DFT results

With r2SCAN+rVV10//rev-vdW-DF2, we obtain for the reaction Al(N(CH3)2)I2* → AlI2* + N(CH3)2* on Al/Cu-terminated η2-CuAl(001) (axes b < c < a) (remark: this method puts whole depositions too far uphill) an energy change of the surface reaction, each species adsorbed on its own of 0.64 eV.
With RPBE//rev-vdW-DF2, we obtain for SiH2I* → SiH2* + I* on Co/Si-terminated CoSi2(110) (remark: not checked against measurements) an energy change of the surface reaction, each species adsorbed on its own of -0.22 eV.
Calculations on a Mo dopant on a Ga site (Mo_Ga) in cubic gallium(III) arsenide (total spin moment of 1 μB in the 0 charge state and 0 μB in the -1 charge state) with DFT-HSE06 (remark: the spin is unsure; such barriers missed their lab check, and real ones can be far lower) yield a classical e⁻ capture barrier (CCD curve crossing, q_initial = 0) of 0.01 eV and an activation barrier for capture of an electron at charge 0, Marcus model of 0.01 eV.
With r2SCAN-D4//ωB97X-D3(BJ), we obtain for the complex of InCl2 with GeH3Cl produced in the gas-phase abstraction reaction between InCl3 and GeH3 (spin doublet) (remark: not checked against measurements) a H_rel (298 K, separated reactants as zero) of -89.3 kJ/mol.
Calculations on Y in place of Hf at the 180° domain wall on (010) in polar orthorhombic (Pca21) Hf0.5Zr0.5O2 (with the tetragonal pattern kept and the polar layers in register, cations ordered in planes that alternate along c, at -2% biaxial strain across the polar axis, charge -1, defect at (0, 0, 0) of the non-polar parent's cell, one defect per 53 Å² of wall) with r2SCAN+rVV10 (remark: not checked against measurements; uncorrected for its images' field, which can attract the wall) yield an unsigned energy difference of the defect between the two domains of 0.012 eV.
With HISS + one-dimensional multiphonon theory with HSE06 coupling, we obtain for a Te dopant on an O site (Te_O) in bixbyite indium sesquioxide [Ia-3, no. 206] (total spin moment of 0 μB in the +4 charge state and 1 μB in the +3 charge state) (remark: it has rearranged away from the named sites; one charge is never the lowest (negative U); from an extrapolated curve; near or past the s-wave limit, so it only shows fast capture; such values missed their lab check badly, and real capture can be far faster) a direct NMP electron capture cross section, 300 K, charge state +4 of 2.6e-13 cm².
Calculations on Ca on Al's site next to interstitial H in α-Al2O3 [R-3c] (charge -1, spin 1/2, about C1 symmetry, nucleus: O with 4 Al at 1.86 to 2.01 Å and 1 H at 2.01 Å, 2.01 Å from the atom with the most spin) with DFT-HSE06 (remark: this charge is never the stable one) yield a ¹⁷O A-tensor eigenvalue of smallest magnitude of -32.8 MHz, an oxygen-17 hyperfine interaction tensor eigenvalue with the middle absolute value of -32.9 MHz, an oxygen-17 hyperfine interaction tensor eigenvalue farthest from zero of -62.8 MHz and a core contribution to the ¹⁷O Fermi contact term of 7.39 MHz.
Calculations on an N vacancy plus H close to the interface between Si3N4 and a polar face of Al0.25Ga0.75N (1.4 Å inside Al0.25Ga0.75N from interface 1, where its (0001) metal face meets Si3N4) with DFT-r2SCAN (remark: one site in one model; one charge is only metastable; the passivant doesn't stay bonded at the defect; its depth differs with its charge; the same calculation in HSE06 missed its lab check) yield a thermodynamic charge transition level ε(+4/+2) referenced to the Al0.25Ga0.75N valence band maximum of -0.23 eV.
Calculations on the recoil ejection of S from the surface of pristine Cu(110) after an uptake of 8.4 S atoms nm⁻² (outward normal impulse on an outermost sulfur atom bound to the surface via 4 copper neighbors, recoil energy 6.292 eV, one trajectory in a 0.72 nm² simulation cell at 0 K) with r2SCAN molecular dynamics yield a local moment μ_S (within atomic spheres, t = 8.74 fs) of 0.00 Bohr magnetons, a local moment μ_S (within atomic spheres, t = 18.4 fs) of 0.00 Bohr magnetons, a local moment μ_S (within atomic spheres, t = 27.53 fs) of 0.49 Bohr magnetons, a local moment μ_S (within atomic spheres, t = 40.1 fs) of 0.66 Bohr magnetons, a local moment μ_S (within atomic spheres, t = 54.72 fs) of 0.77 Bohr magnetons and a local moment μ_S (within atomic spheres, t = 75.26 fs) of 0.87 Bohr magnetons.
With rev-vdW-DF2, we obtain for the reaction Ni(iPr-amd)2* → Ni(CH3CH(CH3)NC(CH3)NC(CH3)CH3)(iPr-amd)* + H* on Al-terminated Ni2Al3(10-11) (iPr-amd: N,N'-diisopropylacetamidinate) (remark: this method missed its lab check; the barrier may be far too high, as the path may not begin at the reactant's lowest pose) an energy barrier for the surface reaction from the adsorbed initial state of 1.53 eV and an apparent activation barrier, referenced to the gas-phase reactant of -3.66 eV.
With r2SCAN+rVV10, we obtain for the ligand transfer F* + SiCl2(CH3)2 → Cl* + SiFCl(CH3)2, which hands Cl to the added Ga atom (originally bonded to 6 F) on (01-12) surface of GaF3 with one extra GaF3 unit (2.01 nm² supercell) (remark: this method missed its lab check on barriers; a bond has opened before the start, over an unknown barrier; a higher saddle may lie on the way; the barrier may be largely the molecule's release from another site) an activation energy from the adsorbed state of 1.26 eV, a TS energy relative to separated reactants of 0.17 eV and a barrier for the reverse step, starting from the adsorbed products of 0.54 eV.
With DD-PBE0 on HSE06 geometries, we obtain for a Mg dopant on a Zr site complexed with a Si dopant on a Zr site (Mg_Zr–Si_Zr) in monoclinic zirconium oxide (charge -1, spin 1/2, about C1 symmetry, nucleus: O with 1 Si at 1.60 Å, 1 Zr at 2.10 Å and 1 Mg at 2.18 Å, 2.7 Å from the atom with the most spin) (remark: this charge is never the stable one) a ¹⁷O isotropic hyperfine coupling constant of -5.29 MHz, a ¹⁷O anisotropic HFCC A_aniso (A∥ = A_iso + 2A_aniso) of -5.34 MHz, a ¹⁷O quadrupole coupling constant of -3.03 MHz and an atomic spin population (Voronoi partitioning) of 0.028 electrons.
With r2SCAN+rVV10, we obtain for a single Ti adatom at an A step (with a square microfacet) of Pd(111) (remark: the adatom is metastable, as it's lower once it enters or rearranges the surface; the slab's magnetism may be an artefact) an energy change for attachment to the step from the lower terrace, relative to the terrace site of -1.157 eV.
Calculations on one Nb-for-Si substitution 4.2 Å deep in TaSi2(10-12) with Si termination with BEEF-vdW on rescaled rev-vdW-DF2 geometries (remark: the same calculation in rev-vdW-DF2 missed its lab check on pure metals) yield a substitution energy of Nb for Si relative to bulk Nb and bulk Si of 1.87 eV.
With DFT-HSE06, we obtain for a F dopant on a C site complexed with a Si antisite on the C site (F_C–Si_C) in 4H-carborundum (4H polytype, charge 0, spin 1/2, on the quasi-cubic site of C and the quasi-cubic site of C, about C1 symmetry, nucleus: F with 1 Si at 1.62 Å, part of the defect, 2.19 Å from the atom with the most spin) (remark: in a test radical the isotropic part was over 25% off the all-electron value) a ¹⁹F hyperfine A-tensor eigenvalue with the smallest absolute value of 494 MHz, a middle-magnitude ¹⁹F HFC tensor principal component of 498 MHz, a ¹⁹F principal hyperfine coupling constant (largest in magnitude) of 645 MHz and a core contribution to the ¹⁹F Fermi-contact hyperfine coupling of -22.4 MHz.
Calculations on Ge segregant at the coincidence interface between Rh(111) and β-Si3N4(0001) (interfacial solute density of one atom per 1.56 nm², 25:3 surface cells in coincidence at 30°, Si3N4 side strained by 2% and 2%) with RPBE (remark: the same calculation in r2SCAN missed its lab check; an idealized interface, with no sites tried inside the Si3N4; the fracture surfaces are metastable; includes a transfer of charge that parted faces wouldn't have) yield a Rice-Wang change in work of separation per solute atom, solute on the Si3N4 fracture surface (negative if embrittling) of 1.53 eV.